Calculations on TmIn$_2$Sn (space group P4/mmm) with DFT-r2SCAN yield a mean atomic volume of 24.5 A^3/atom.

Calculations on LuC (space group Fm-3m) with DFT-r2SCAN yield a crystal density of 10.72 g/cc, a cohesive energy (E$_{coh}$) of 6.22 eV atom⁻¹ and a density of states at the Fermi level of 0.65 per eV per atom.

Calculations on Ti$_2$MoZn (space group Fm-3m) with DFT-PBEsol yield a crystal density of 7.06 g/cc and a density of states at the Fermi level of 1.12 per eV per atom.

With DFT-HSE06, we obtain for RbPaS3 (space group P63/mmc) a computed VBM–CBM gap of 2.02 eV.

With DFT-PBE, we obtain for Ge$_3$As$_4$O$_{12}$ (space group R3) a magnetic moment per atom of 0.00 μ_B/atom.

Calculations on Co5Pd (space group P4/mmm) with DFT-r2SCAN yield a mean atomic volume of 11.7 A^3/atom.

With DFT-r2SCAN, we obtain for ZrTi$_2$BeN (space group Cmcm) a heat of formation of -0.91 eV atom⁻¹.

With DFT-r2SCAN, we obtain for Zr$_3$Ta$_5$V$_{16}$ (space group P3m1) a mean atomic volume of 15.4 A^3/atom.